Calculated properties

Zr₆AcLa₇N₁₄ [No. 148], (10-11) surface
functional: r2SCAN meta-GGA
work function: 2.30 eV

ordered AlAs₀.₄₃₇₅P₀.₅₆₂₅ [No. 10]
functional: r2SCAN meta-GGA
volume: 21.6 Å³ per atom

Pd4Ag4Au [I4/mmm]
functional: r2SCAN meta-GGA
volume: 16.1 Å³ per atom

Mg₂Cu₆Na₄As₄SeS₁₂ [No. 121]
functional: r2SCAN meta-GGA
net moment: 0.00 μB per atom

Ga₅CoO₉ [No. 12]
functional: r2SCAN meta-GGA
volume: 10.2 Å³ per atom

Sn₃Al₂Ti₈N₄ [No. 6]
functional: r2SCAN meta-GGA
bulk modulus: 152 GPa

WIn₂O₆ [No. 136]
functional: DFT-LDA
shear modulus: 74 GPa
Young's modulus: 199 GPa

BeCo₃Si₂P₂ [No. 166]
functional: r2SCAN meta-GGA
density: 5.52 g/cm³
energy above competing phases: 150 meV/atom
cohesive energy: 4.61 eV/atom
states at Fermi level: 0.18 per eV per atom

Fe₇LaO₁₂ [No. 204]
functional: r2SCAN+U
volume: 10.6 Å³ per atom

Ga₁₅ScO₂₄ [No. 146]
functional: HSE06 hybrid DFT
volume: 9.8 Å³ per atom

CaGaN [P4/nmm], (110) surface
functional: r2SCAN meta-GGA
work function: 3.34 eV

Li3TaPd3S4 [P-43m]
functional: r2SCAN meta-GGA
net moment: 0.00 μB per atom

InMg₂CuS₄ [No. 121], (211) surface
functional: r2SCAN meta-GGA
surface energy: 0.73 J/m²

copper indium diselenide [No. 65]
functional: r2SCAN+rVV10
net moment: 0.00 μB per atom

Tl₂Zr₄C₂N [No. 164]
functional: r2SCAN meta-GGA
remark: the magnetic order is undecided
largest atomic moment: 0.07 μB
magnetisation: 0.04 T
size of the spin polarisation at Fermi level: 25 %

trirubidium heptaphosphide [No. 147]
functional: r2SCAN+rVV10
energy of formation: -0.48 eV per atom